Calculated properties

formula	system	method	remark	result
thermal ALD of ZrSi2 on Si-terminated ZrSi2(021) (axes c < a < b) from Zr(CH3)2Cp2, then SiH4, then H2	doses: 10 Pa for 2 s then 100 Pa for 10 s then 100 Pa for 10 s, with 5 s purges	a mean-field microkinetic model on rev-vdW-DF2 (worse than guessing on published processes)	this model missed its lab check; the model has no sink for the precursor's carbon, so any that stays limits growth; no growth of ZrSi2, with solid SiC favoured; that may be false, as this functional puts deposition too far uphill	net Si gain per ALD cycle at a substrate temperature of 100 °C 0.00 atoms/nm²; net Zr gain per ALD cycle at a substrate temperature of 100 °C 0.00 atoms/nm²; net Si gain per ALD cycle at a substrate temperature of 200 °C 0.00 atoms/nm²; net Zr gain per ALD cycle at a substrate temperature of 200 °C 0.00 atoms/nm²; net Si gain per ALD cycle at a substrate temperature of 300 °C 0.00 atoms/nm²; net Zr gain per ALD cycle at a substrate temperature of 300 °C 0.00 atoms/nm²
thermal ALD of TiSi2 on Si-terminated C49-TiSi2(021) (axes a < c < b) from Ti(N(CH3)2)2Cl2, then SiH3CH3	doses: 10 Pa for 2 s then 100 Pa for 10 s, with 5 s purges	a mean-field microkinetic model on r2SCAN+rVV10//rev-vdW-DF2 (worse than guessing on published processes)	this model missed its lab check; growth from the precursor alone may be false; the model has no sink for the precursor's carbon, so any that stays limits growth; saturation is unsure, as dense layers rebuild the surface; no growth of TiSi2, with solid Si3N4 favoured; that may be false, as this functional puts deposition too far uphill	net Si gain per ALD cycle at a substrate temperature of 100 °C 0.00 atoms/nm²; net Ti gain per ALD cycle at a substrate temperature of 100 °C 0.00 atoms/nm²
thermal atomic layer deposition of IrSi from cyclopentadienyliridium dicarbonyl and then SiH2I2 on the silicon-terminated IrSi(011) surface (lattice parameters b < a < c)	doses: 10 Pa for 2 s then 100 Pa for 10 s, with 5 s purges	a mean-field microkinetic model on RPBE//rev-vdW-DF2 (worse than guessing on published processes)	this model missed its lab check; growth from the precursor alone may be false; the precursor already loosens a ligand as it lands; the model has no sink for the precursor's carbon, so any that stays limits growth; some by-products' volatility is assumed; no growth of IrSi; that may be false, as this functional puts deposition too far uphill; not yet steady	net Si gain per ALD cycle at a substrate temperature of 200 °C 0.013 atoms/nm²
thermal AB-cycle ALD of Ti5Si3 (A = Ti(CH3)Cl3, B = Si3H8) on Si/Ti-terminated Ti5Si3(0001)	doses: 10 Pa for 2 s then 100 Pa for 10 s, with 5 s purges	a mean-field microkinetic model on rev-vdW-DF2 (worse than guessing on published processes)	this model missed its lab check; growth from the precursor alone may be false; the model has no sink for the precursor's carbon, so any that stays limits growth; saturation is unsure, as dense layers rebuild the surface; no growth of Ti5Si3, with solid TiC favoured; that may be false, as this functional puts deposition too far uphill	net Si gain per ALD cycle at a substrate temperature of 100 °C 0.00 atoms/nm²; net Ti gain per ALD cycle at a substrate temperature of 100 °C 0.00 atoms/nm²
thermal ALD of TaSi2 on Si-terminated TaSi2(10-12) from TaH3Cp2, then SiH2I2	doses: 10 Pa for 2 s then 100 Pa for 10 s, with 5 s purges	a mean-field microkinetic model on rev-vdW-DF2 (worse than guessing on published processes)	this model missed its lab check; the model has no sink for the precursor's carbon, so any that stays limits growth; saturation is unsure, as dense layers rebuild the surface; no growth of TaSi2, with solid SiC favoured; that may be false, as this functional puts deposition too far uphill	net Si gain per ALD cycle at a substrate temperature of 400 °C 0.00 atoms/nm²; net Ta gain per ALD cycle at a substrate temperature of 400 °C 0.00 atoms/nm²